Computed values

GeS, 2D sheet | PBEsol | hole conductivity effective mass (directional harmonic mean) 0.178 mₑ
CuCrO2 (C2/m), +1% biaxial strain in the (001) plane, other dimensions held | PBEsol (remark: doubtful) | hole conductivity effective mass (directional harmonic mean) 2.920 mₑ
BeY<sub>2</sub>As<sub>2</sub>Te (#187) | r2SCAN | hole conductivity effective mass (directional harmonic mean) 0.335 mₑ
Pb2ZrTiO6 (R3m), -1.6% biaxial strain in the (0001) plane | LDA | hole conductivity effective mass (directional harmonic mean) 0.572 mₑ | E(ε) − E(0) 6.576 meV atom⁻¹ | average in-plane stress (tensile positive) -5.141 GPa
tetragonal Tl₂CsScF₆ (I4/m) | r2SCAN (remark: doubtful) | hole conductivity effective mass (directional harmonic mean) 1.522 mₑ
wurtzite SnC (#186), +0.75% (0001) biaxial strain | PBE | hole conductivity effective mass (directional harmonic mean) 0.216 mₑ | E(ε) − E(0) 1.562 meV atom⁻¹ | average in-plane stress (tensile positive) 2.174 GPa
SnGe2SiO8 (Pmmm), -2% uniaxial strain along [010] | PBE | hole conductivity effective mass (directional harmonic mean) 1.541 mₑ | E(ε) − E(0) 5.271 meV atom⁻¹ | uniaxial stress (+ tensile, − compressive) -8.007 GPa
Ge<sub>2</sub>ZrSnO<sub>6</sub> (#38) | PBE | hole conductivity effective mass (directional harmonic mean) 1.237 mₑ
GaYN<sub>2</sub> (#8) | PBE | hole conductivity effective mass (directional harmonic mean) 1.819 mₑ
ordered In<sub>0.5</sub>Ga<sub>0.5</sub>S (#6) | PBE+D3(BJ) | hole conductivity effective mass (directional harmonic mean) 0.331 mₑ | G<sub>VRH</sub> 19.31 GPa | Hill-averaged Young's modulus 48.14 GPa
PbZnO<sub>2</sub> (#129), +2% (001) biaxial strain | PBE+D3(BJ) (remark: doubtful) | hole conductivity effective mass (directional harmonic mean) 0.755 mₑ
TaSbO5 (P2/m) | PBEsol | hole conductivity effective mass (directional harmonic mean) 1.528 mₑ | G<sub>VRH</sub> 69.26 GPa | Hill-averaged Young's modulus 179.7 GPa | Poisson's ratio (Hill) 0.297 | speed of sound (longitudinal, polycrystalline) 6.014 km/s
CdI<sub>2</sub>, 2D sheet, in-plane strain: +1%, biaxial | PBEsol | hole conductivity effective mass (directional harmonic mean) 0.713 mₑ | E(ε) − E(0) 1.111 meV atom⁻¹ | mean normal membrane stress (tension positive) 0.351 N/m
ordered GeSe<sub>0.5</sub>Te<sub>0.5</sub> (#156), ε_[11-20] = +1.5%, uniaxial | PBEsol (remark: doubtful: the gap is so narrow that the bands may be inverted) | hole conductivity effective mass (directional harmonic mean) 0.108 mₑ
Sc<sub>2</sub>GeSb<sub>2</sub>Se<sub>7</sub> (#164), +1.5% equibiaxial strain in (0001), other strain components zero | rev-vdW-DF2 (remark: doubtful) | hole conductivity effective mass (directional harmonic mean) 0.806 mₑ
Sr2Ca2As2O (Cmm2), +2% biaxial strain in the (100) plane, other dimensions held | rev-vdW-DF2 | hole conductivity effective mass (directional harmonic mean) 0.330 mₑ